DFT results

## Sc₂Cu₆Ge [C2/m, monoclinic]
r2SCAN results
shortest bond length from Sc to its first coordination sphere: 2.741 Å
maximum distance from Sc to its first-shell neighbors: 3.431 Å

## Sc3Se2S2 [C2/m]
r2SCAN results
shortest bond length from Sc to its first coordination sphere: 2.551 Å
maximum distance from Sc to its first-shell neighbors: 2.786 Å